Calculated properties

[HSEsol] TaTi₅C₆ (space group P3̄m1, #164): density of states within about 0.4 eV of the Fermi level = 0.157 states/eV per atom